formula	space group	system	functional	remark	result
elementary step HCOOH* → HCO* + OH* on Mo(110) at an Cl precoverage of 5.3 nm⁻²	-	supercell area of 1.12 nm²	rev-vdW-DF2	this method missed its lab check on clean surfaces' barriers; the layer rearranges into a higher form than its reference, and a lower one may exist; any barrier to entering the layer is left out	energy of the transition state relative to the gas-phase reactant -0.74 eV
4H-SiC	-	Tc-on-Si substitution, h configuration on the Si sublattice, M(q = 0) = 1 μ_B, M(q = -1) = 0 μ_B	r²SCAN	such energies were too low in their lab check	vertical emission energy if radiative (electron capture at charge 0) 0.36 eV; vertical photoionization energy (electron release from charge -1) 0.79 eV; vertical emission energy if radiative (hole capture at charge -1) 1.82 eV; vertical photoionization energy (hole release from charge 0) 2.25 eV
BN	F-43m	C on B's site next to O on N's site, charge 0, atom: C with 3 N at 1.46 to 1.47 Å, part of the defect	PBEsol ΔSCF on r2SCAN geometries	such values missed their lab check	core-level C 1s binding-energy shift (relative to C on N's site at charge -1) 3.81 eV
freestanding anatase-phase (I41/amd) TiO2 nanosheet with (101) faces and 4 cation layers	-	2×1 slab, coverage of 1 NH3 per 39 Å² on each face	r2SCAN on r2SCAN+rVV10 geometries	not checked against measurements	surface energy (mean of both faces, relative to the crystal and free NH3 at 0 K) 0.23 J/m²; energy change from the bare film (per NH3 taken up, negative if favorable) -1.053 eV
ferroelectric orthorhombic ZrO2	-	Nb-on-Zr substitution	DD-RSH-CAM	this method missed its lab check	highest stable charge 1 e; lowest stable charge -1 e
CH3CH2CH2CH* → CH3CH2CH2C* + H* on Rh(111)	-	-	harmonic transition-state theory on optB88-vdW//rev-vdW-DF2	the same calculation in rev-vdW-DF2 missed its lab check on barriers	log10 of the forward rate constant in s⁻¹ (200 °C) 12.9; log10 of the forward rate constant in s⁻¹ (300 °C) 12.9; log10 of the forward rate constant in s⁻¹ (400 °C) 12.9; log10 of the backward rate constant in s⁻¹ (300 °C, per site at unit coverages) 5.9
pristine Cu(110)	-	butanethiol adsorbed, surface cell area 1.08 nm²	transition-state theory on optB88-vdW//r2SCAN+rVV10	not checked against measurements	Arrhenius activation energy of molecular desorption (250 °C) 1.03 eV; log10 of the rate constant of molecular desorption in s⁻¹ (150 °C) 5.2; log10 of the rate constant of molecular desorption in s⁻¹ (250 °C) 7.5; log10 of the rate constant of molecular desorption in s⁻¹ (350 °C) 9.1; log10 of the rate constant of molecular desorption in s⁻¹ (450 °C) 10.2
a free-standing (100) film of 8 cation layers cut from cubic (Fm-3m) HfO2	-	bare, held to its symmetry	r2SCAN+rVV10	this method missed its lab check; keeps its phase only while its symmetry is held	change from the bulk in the spacing between cation layers 1 and 2 (counted from the surface, mean of both faces) -2.7 %; change from the bulk in the spacing between cation layers 2 and 3 (counted from the surface, mean of both faces) 0.8 %; change from the bulk in the spacing between cation layers 3 and 4 (counted from the surface, mean of both faces) -0.2 %; change from the bulk in the spacing between cation layers 4 and 5 (counted from the surface, mean of both faces) 0.0 %
methylated amorphous SiO2 (a model of SiOCH), with 2.8 Si-CH3 and 1.4 OH per nm², carrying the product of O-H* + Ru(PhEt)(Et-chd) → O-Ru(PhEt)(Et-chd·H)*	-	reaction Ru(PhEt)(Et-chd·H)* + H2 → Ru(Et-chd·H)(H2)* + PhEt (with further changes of bonds), 1.45 nm² cell, gas at 10 Pa	transition-state theory on optB88-vdW//r2SCAN+rVV10	not checked against measurements; a lower path may exist; a structure isn't fully relaxed; an unconfirmed saddle; one patch of a glass that a learned potential made; the saddle may be that of another motion; the slab may have a lower form; with estimated vibrations	Arrhenius activation energy of the reaction from the adsorbed state (250 °C) 1.11 eV; log10 of the rate constant of the reaction from the adsorbed state in s⁻¹ (250 °C) -1.0; log10 of the reaction probability per collision (250 °C) -12.8
clean α-Al2O3(0001) surface	-	ordered monolayer of the thiol C12H23F3S (R-SH → RS* + H*, R = 12,12,12-trifluorododecyl, H* on a surface anion), molecular coverage 3.41 nm⁻², 2 per periodic cell	optB88-vdW on rev-vdW-DF2 geometries	this kind of calculation missed its lab check; such changes were mostly too negative	change in work function on coating (the step in the vacuum level, with no band bending) 2.33 eV
amorphous InGaZnO4 (cooled at 3 K/ps)	-	H atom (of a hydroxyl; nearest O at 0.990 and 1.76 Å; its O has In at 2.17 Å (which has 6 O), In at 2.18 Å (6 O), In at 2.37 Å (4 O)) at interstitial H (charge -1; as a hydroxyl; nearest metals Zn at 2.2 Å, In at 2.6 Å, Ga at 2.6 Å, In at 2.7 Å and In at 2.8 Å)	LAK on r2SCAN geometries	such values missed their lab check, which had only other elements; a learned potential made the glass; metals trap two of the electrons, and in HSE06 such forms are almost never as stable as charge +1; includes a lasting rearrangement of the glass	quadrupole coupling C_Q of ²H 0.214 MHz; field-gradient asymmetry η 0.11
amorphous Si3N4 with 4.3×10¹⁴ cm⁻² NH2 and 4.3×10¹⁴ cm⁻² NH	-	tetrakis(dimethylamido)hafnium adsorbed on a full inhibitor layer of butylamine (bound by BuNH2 → C4H11N*; 1.7 per nm²), lateral cell area 1.16 nm², under 10 Pa of gas	transition-state theory on ωB97M-V//r2SCAN+rVV10	not checked against measurements; one patch of a glass that a learned potential made; the reference layer relaxed to a lower form; the slab has a lower form; with estimated vibrations	log10 of the equilibrium fractional coverage by the intact molecule, ignoring reactions (250 °C) -6.4
W	Im-3m	interstitial O, most stable site, O next to 4 W, O taken from O2 gas	PBEsol on rescaled r2SCAN geometries	the same calculation in r2SCAN missed its lab check on heats of solution	solution energy (without zero-point energy) 0.66 eV; solution energy (with zero-point energy from r2SCAN) 0.73 eV
MgO	-	Co interstitial	DD-RSH-CAM	a lower state may be missing; less sure for a partly filled d or f shell; a charge may not be stable; the host's gap may be too wide; this method missed its lab check	transition level above valence band (0/-1) 8.43 eV; transition level below conduction band (0/-1) 0.10 eV
gas-phase oxidative addition Ru(C2H5)Cp(CO) + SiH4 → RuH(C2H5)(SiH3)Cp(CO)	-	-	transition-state theory with Eckart tunneling on PBE0-D3(BJ)//ωB97X-D3(BJ)	the same calculation in ωB97M-V missed its lab check on rates; part of the path wasn't followed, so the barrier may be higher; may be far slower at low pressure	log10 of the rate constant in cm³ molecule⁻¹ s⁻¹ (100 °C, high-pressure limit) -19.3; log10 of the rate constant in cm³ molecule⁻¹ s⁻¹ (200 °C, high-pressure limit) -17.8; log10 of the rate constant in cm³ molecule⁻¹ s⁻¹ (300 °C, high-pressure limit) -16.8; log10 of the rate constant in cm³ molecule⁻¹ s⁻¹ (400 °C, high-pressure limit) -16.1
gas-phase reaction ZrH(NMe2)3 → ZrH(NMe2)2 + NMe2	-	-	CCSD(T)//PBE0-D3(BJ)	not checked against measurements	bond dissociation enthalpy at 298 K 392.1 kJ/mol
SiCl4 adsorbed on Si-terminated C54-TiSi2(111)	-	-	rev-vdW-DF2	this method missed its lab check	adsorption energy (negative if bound) -0.38 eV; formation energy (against HCl(g), SiH4(g) and H2(g)) -3.54 eV
the gas-phase silylation Ir(acac)(cod) + Si2H6 → Ir(SiH3)(cod) + SiH3OC(CH3)(CHC(CH3)(O))	-	acac: acetylacetonate, cod: 1,5-cyclooctadiene	ωB97M-V//ωB97X-D3(BJ)	-	Eckart tunneling factor at the highest transition state (100 °C) 1; Eckart tunneling factor at the highest transition state (200 °C) 1; Eckart tunneling factor at the highest transition state (300 °C) 1; Eckart tunneling factor at the highest transition state (400 °C) 1
the reaction SiH3N(CH3)2* → SiH2N(CH3)2* + H* on Si-terminated hexagonal MoSi2(10-11)	-	-	optB88-vdW//rev-vdW-DF2	the same calculation in rev-vdW-DF2 missed its lab check	activation barrier from the adsorbed reactant 0.63 eV; energy of the transition state relative to the gas-phase reactant -0.13 eV
wurtzite Al0.75Sc0.25N with B on 12.5% of the cation sites	-	stress-free, one quasi-random Al30Sc12B6N48 cell, lowest unconstrained path found for polarization reversal in 48 formula units	r2SCAN+rVV10	-	volume per cation site (at the transition state) 21.50 Å³; c/a ratio (at the transition state) 1.517; calculated band gap (at the transition state) 2.59 eV
trigonal Ni2Al3	P-3m1, #164	vacancy-mediated Ni self-diffusion jump, migration path of 4.01 Å, initial-to-final site vector (1, 1, 0) in crystal coordinates	PBEsol + a wind-force scattering model	the same calculation in r2SCAN missed its lab check; its sign is often wrong in transition metals; the jump passes through an intermediate minimum	electron-wind coefficient K, the wind's effective charge times the resistivity (negative if pushed along the electron flow) (current along the jump) -327 μΩ cm
O interstitial near the amorphous Al2O3/amorphous InGaZnO4 interface	-	5.3 Å into the amorphous InGaZnO4 from interface 2, bonded to 1 Ga + 1 O + 1 Zn at charge +2, bonded to 1 Ga + 2 In at charge -2	HSE	one site in one model	net spin moment (charge state +1) 1 μB; length of the O atom's shortest bond, to O (charge state +1) 1.305 Å; intrinsic atomic orbital (IAO) charge of the O atom (charge state +1) -0.20 e; largest Hirshfeld spin of one atom, on O (charge state +1) 0.46 μB
pristine TiN(100)	-	chlorotrimethylsilane adsorbed, surface cell area 1.16 nm²	rev-vdW-DF2//r2SCAN+rVV10	not checked against measurements; its electronic state is in doubt	molecular adsorption energy (negative if bound) -0.57 eV
the gas-phase dissociation RuO2(OH)2⁻ → RuO(OH)2 + O⁻	-	-	ωB97M-V//ωB97X-D3(BJ)	not checked against measurements; unsure, as CCSD(T) disagrees; a ground state's spin is unsure	dissociation energy at 0 K 5.04 eV